Calculated properties

compound & symmetry & functional & result & measured \\
\hline
SrAl2Se4 & Cccm & r²SCAN+rVV10 shifted to the HSE06 gap & RI (long-wavelength limit) 2.27; ε$_{∞}$ 5.16; index of refraction n for 589 nm light 2.37; birefringence Δn at long wavelengths 0.097; birefringence (λ = 589 nm) 0.112; V$_{d}$ 19 & - \\
monoclinic Li$_{2}$CrF$_{6}$ & P2$_{1}$/c, no. 14 & r²SCAN+U shifted to the HSE06 gap & RI (long-wavelength limit) 1.60; ε$_{∞}$ 2.57; index of refraction n for 589 nm light 1.63; birefringence Δn at long wavelengths 0.062; birefringence (λ = 589 nm) 0.073; V$_{d}$ 23 & - \\
NaSc3(H2PO3)6(HPO3)2 & P-1 & r²SCAN shifted to the HSE06 gap & RI (long-wavelength limit) 1.58; ε$_{∞}$ 2.50; index of refraction n for 589 nm light 1.60; birefringence Δn at long wavelengths 0.044; birefringence (λ = 589 nm) 0.046; V$_{d}$ 64 & - \\
monoclinic C$_{4}$H$_{5}$N$_{3}$O$_{4}$S & P2$_{1}$/c, no. 14 & r²SCAN+rVV10 shifted to the HSE06 gap & RI (long-wavelength limit) 1.75; ε$_{∞}$ 3.05; index of refraction n for 589 nm light 1.78; birefringence Δn at long wavelengths 0.346; birefringence (λ = 589 nm) 0.369; V$_{d}$ 33 & - \\
monoclinic Ba$_{4}$Te$_{3}$Br$_{2}$ & C2/m, no. 12 & r²SCAN+rVV10 shifted to the HSE06 gap & RI (long-wavelength limit) 2.06; ε$_{∞}$ 4.26; index of refraction n for 589 nm light 2.19; birefringence Δn at long wavelengths 0.083; birefringence (λ = 589 nm) 0.116; V$_{d}$ 10 & - \\
CdCl2·2H2O & C2/m & r²SCAN+rVV10 shifted to the HSE06 gap & RI (long-wavelength limit) 1.66; ε$_{∞}$ 2.77; index of refraction n for 589 nm light 1.68; birefringence Δn at long wavelengths 0.090; birefringence (λ = 589 nm) 0.096; V$_{d}$ 47 & - \\
tetragonal Rb$_{3}$InBr$_{4}$ & I4/mmm, no. 139 & r²SCAN+rVV10 shifted to the HSE06 gap & RI (long-wavelength limit) 1.81; ε$_{∞}$ 3.27; index of refraction n for 589 nm light 1.89; birefringence Δn at long wavelengths 0.038; birefringence (λ = 589 nm) 0.071; V$_{d}$ 12 & - \\
monoclinic K$_{2}$LiCu$_{3}$F$_{12}$ & C2, no. 5 & r²SCAN shifted to the HSE06 gap & RI (long-wavelength limit) 1.69; ε$_{∞}$ 2.86; index of refraction n for 589 nm light 1.79; birefringence Δn at long wavelengths 0.059; birefringence (λ = 589 nm) 0.114; V$_{d}$ 7.0 & - \\
trigonal La$_{3}$PtGa$_{5}$O$_{14}$ & P321, no. 150 & r²SCAN shifted to the HSE06 gap & RI (long-wavelength limit) 1.95; ε$_{∞}$ 3.80; index of refraction n for 589 nm light 1.99; birefringence Δn at long wavelengths 0.044; birefringence (λ = 589 nm) 0.048; V$_{d}$ 37 & - \\
monoclinic Cs$_{2}$S$_{2}$O$_{3}$·H$_{2}$O & C2/m, no. 12 & r²SCAN shifted to the HSE06 gap & RI (long-wavelength limit) 1.69; ε$_{∞}$ 2.87; index of refraction n for 589 nm light 1.72; birefringence Δn at long wavelengths 0.081; birefringence (λ = 589 nm) 0.093; V$_{d}$ 43 & - \\
monoclinic KRu(SO$_{4}$)$_{2}$ & C2/m, no. 12 & r²SCAN shifted to the HSE06 gap & RI (long-wavelength limit) 1.75; ε$_{∞}$ 3.05; index of refraction n for 589 nm light 1.79; birefringence Δn at long wavelengths 0.120; birefringence (λ = 589 nm) 0.171; direct absorption edge (α = 1 μm⁻¹) 2.82 eV & - \\
monoclinic TlPaSiO$_{5}$ & C2/c, no. 15 & r²SCAN shifted to the HSE06 gap & RI (long-wavelength limit) 1.95; ε$_{∞}$ 3.82; index of refraction n for 589 nm light 2.00; birefringence Δn at long wavelengths 0.048; birefringence (λ = 589 nm) 0.050; V$_{d}$ 30 & - \\
triclinic MgSb$_{2}$F$_{12}$ & P$\bar{1}$, no. 2 & r²SCAN+rVV10 shifted to the HSE06 gap & RI (long-wavelength limit) 1.46; ε$_{∞}$ 2.13; index of refraction n for 589 nm light 1.47; birefringence Δn at long wavelengths 0.007; birefringence (λ = 589 nm) 0.007; V$_{d}$ 84 & - \\
Tl2Se5 & C2/m & r²SCAN+rVV10 shifted to the HSE06 gap & RI (long-wavelength limit) 3.88; ε$_{∞}$ 15.1; index of refraction n for 589 nm light 4.34; birefringence Δn at long wavelengths 0.689; birefringence (λ = 589 nm) 1.399; direct absorption edge (α = 1 μm⁻¹) 0.87 eV & - \\
MgHg3Te4 & P-43m & r²SCAN+rVV10 shifted to the HSE06 gap & RI (long-wavelength limit) 3.11; ε$_{∞}$ 9.69; index of refraction n for 589 nm light 3.58; direct absorption edge (α = 1 μm⁻¹) 0.80 eV; theoretical offset of the absorption onset above the band gap 0.03 eV; direct absorption edge (α = 10 μm⁻¹) 2.10 eV & - \\
Sr13Mn8O30 & P-1 & r²SCAN+U shifted to the HSE06 gap & RI (long-wavelength limit) 2.26; ε$_{∞}$ 5.12; index of refraction n for 589 nm light 1.94; birefringence Δn at long wavelengths 0.241; birefringence (λ = 589 nm) 0.361; direct absorption edge (α = 1 μm⁻¹) 1.54 eV & - \\
CsNdS2 & R-3m & r²SCAN+rVV10 shifted to the HSE06 gap & RI (long-wavelength limit) 2.18; ε$_{∞}$ 4.73; index of refraction n for 589 nm light 2.28; birefringence Δn at long wavelengths 0.075; birefringence (λ = 589 nm) 0.095; V$_{d}$ 14 & - \\
Na3Mg2US6 & C2/m & r²SCAN shifted to the HSE06 gap & RI (long-wavelength limit) 2.19; ε$_{∞}$ 4.78; index of refraction n for 589 nm light 2.29; birefringence Δn at long wavelengths 0.099; birefringence (λ = 589 nm) 0.126; V$_{d}$ 15 & - \\
orthorhombic CsTl$_{2}$NbSe$_{4}$ & I222, no. 23 & r²SCAN+rVV10 shifted to the HSE06 gap & RI (long-wavelength limit) 2.84; ε$_{∞}$ 8.08; index of refraction n for 589 nm light 3.10; birefringence Δn at long wavelengths 0.181; birefringence (λ = 589 nm) 0.863; direct absorption edge (α = 1 μm⁻¹) 0.76 eV & - \\
tetragonal Ca$_{2}$MnO$_{3}$Cl & P4/nmm, no. 129 & r²SCAN+U+rVV10 shifted to the HSE06 gap & RI (long-wavelength limit) 1.94; ε$_{∞}$ 3.76; index of refraction n for 589 nm light 1.98; birefringence Δn at long wavelengths 0.084; birefringence (λ = 589 nm) 0.101; V$_{d}$ 29 & - \\
orthorhombic Rb$_{2}$KGaSb$_{2}$ & Ibam, no. 72 & r²SCAN+rVV10 shifted to the HSE06 gap & RI (long-wavelength limit) 2.77; ε$_{∞}$ 7.65; index of refraction n for 589 nm light 3.23; birefringence Δn at long wavelengths 0.182; birefringence (λ = 589 nm) 0.494; direct absorption edge (α = 1 μm⁻¹) 1.46 eV & - \\
monoclinic Pb$_{2}$In$_{3}$PaTe$_{6}$ & C2/m, no. 12 & r²SCAN shifted to the HSE06 gap+SOC & RI (long-wavelength limit) 3.97; ε$_{∞}$ 15.7; index of refraction n for 589 nm light 4.75; birefringence Δn at long wavelengths 0.116; birefringence (λ = 589 nm) 0.199; direct absorption edge (α = 1 μm⁻¹) 1.24 eV & - \\
tetragonal Ba$_{2}$PuSbO$_{6}$ & I4/m, no. 87 & r²SCAN shifted to the HSE06 gap & RI (long-wavelength limit) 2.02; ε$_{∞}$ 4.08; index of refraction n for 589 nm light 2.10; birefringence Δn at long wavelengths 0.079; birefringence (λ = 589 nm) 0.131; direct absorption edge (α = 1 μm⁻¹) 2.78 eV & - \\
orthorhombic WO$_{3}$ & Pnma, no. 62 & r²SCAN shifted to the HSE06 gap & RI (long-wavelength limit) 2.62; ε$_{∞}$ 6.86; index of refraction n for 589 nm light 2.93; birefringence Δn at long wavelengths 0.026; birefringence (λ = 589 nm) 0.034; direct absorption edge (α = 1 μm⁻¹) 2.47 eV & WO3 (P21/c): refractive index = 2.5 (single crystal, 298 K, mean of principal indices, modified Chaulnes method), electronic permittivity = 5 (300 K), size of the birefringence = 0.42 (single crystal, 298 K, maximum birefringence, modified Chaulnes method) \\